Computed values

ordered Mg₀.₄Cd₀.₆S in R3m was studied in r2SCAN (remark: without LO-TO splitting), where its highest zone-center phonon equals 393 cm⁻¹.
TiSnS₄ in I4̄ was studied in PBEsol (remark: without LO-TO splitting), where its highest zone-center phonon equals 421 cm⁻¹.
Ga₄NAs₂Sb in I4̄2m (at a pressure of 1.5 GPa) was studied in r2SCAN (remark: without LO-TO splitting), where its highest zone-center phonon equals 539 cm⁻¹.
ordered Ba₀.₅Sr₀.₅Pb₂Te₃ in C2/m (-2.4% [010] uniaxial strain) was studied in r2SCAN (remark: without LO-TO splitting), where its highest zone-center phonon equals 142 cm⁻¹.